We ran a mean-field microkinetic model on rev-vdW-DF2 (worse than guessing on published processes) on an AB-type thermal ALD process for Ru on Ru(0001) (A = Ru(acac)2(CO)<sub>2</sub>, B = HCOOH) (doses: 10 Pa for 2 s then 100 Pa for 10 s, with 5 s purges, acac: acetylacetonate) (remark: this model missed its lab check; the model has no sink for the precursor's carbon, so any that stays limits growth; rests on which adsorbates are assumed to crowd each other; the precursor may go on decomposing, so the real window may end far lower; the film may be impure) and found that its T<sub>min</sub> of the ALD window (scan range 50–400 °C) is 375 °C.

We ran r2SCAN+rVV10 on wurtzite AlN with 16.7% Ca and 16.7% Hf on the cation sublattice ((0001) film at -3% biaxial strain, one quasi-random Al32Ca8Hf8N48 cell) (remark: not checked against measurements) and found that its κ<sub>⊥</sub> (static, perpendicular to c, fixed strain) is 9.57 and its ε<sub>∥</sub>(0) for E ∥ c at fixed strain is 11.28.

We ran B2GP-PLYP-D3(BJ)//ωB97X-D3(BJ) on gaseous BFCl2 (name: dichlorofluoroborane) (remark: not checked against measurements) and found that its adiabatic electron affinity EA_ad is 0.14 eV and its vertical detachment energy of the anion is 1.71 eV.

When the gas-phase dissociative electron attachment e⁻ + Ir(C2H4)(CO) → Ir(CO)⁻ + C2H4 is calculated with CCSD(T)//ωB97X-D3(BJ) (remark: not checked against measurements; includes a large, rough spin-orbit shift), the thermodynamic threshold energy at 0 K is 0.15 eV.

When an unsupported (111) film with a thickness of 2.97 nm, made of niobium metal (Nb) [Im-3m, No. 229] (31 atomic layers, 300 K, current along [10-1]) is calculated with RPBE on rescaled r2SCAN geometries (remark: not checked against measurements; a slightly lower magnetic state may exist), the conductance per unit width in the ballistic limit is 27.2 G₀/nm, the Sharvin conductance per unit cross section G<sub>Sh</sub>/A is 0.705 ×10¹⁵ S/m², the (G<sub>bal</sub>/A)/(G<sub>bal</sub>/A)_bulk is 0.385 and the bulk-normalized conductivity (CRTA, same τ as bulk) is 0.172.

When a Ga atom (bonded to 4 O at 1.79 to 1.88 Å) (the lower in coupling of 2 such) in a-In–Ga–Zn–O with cation ratio In:Ga:Zn = 2:3:1 (defect-free, quenched sample 2) is calculated with LAK on r2SCAN geometries (remark: such values missed their lab check; a learned potential made the glass), the ⁷¹Ga NMR quadrupolar coupling parameter C_Q is -23.2 MHz.

When an O atom (bonded to 4 Al at 1.82 to 2.14 Å; 4.4 Å into the amorphous Al2O3 from the electrode's outer plane) in a stack of Mo(110)/a-Al<sub>2</sub>O<sub>3</sub>/Mo(110) (+6.2 O/nm²) is calculated with PBEsol ΔSCF on r2SCAN geometries (remark: atoms' shifts narrowly missed their lab check; one small model of the interface; the stack has a lower, rebuilt form; the oxide's binding energies are probably too high), the E<sub>B</sub>(O 1s) relative to E<sub>F</sub>, calibrated to one measured peak is 533.11 eV.

We ran PBEsol + SOC + Landauer transport on the Σ51 (772)[1-10] symmetric tilt grain boundary in bcc W (remark: the same calculation in r2SCAN missed its lab check) and found that its specific resistance is 1.82 fΩ m², its mean electron reflection probability is 58.2 % and its conductance per area from the Landauer formula is 0.3204 ×10¹⁵ S/m².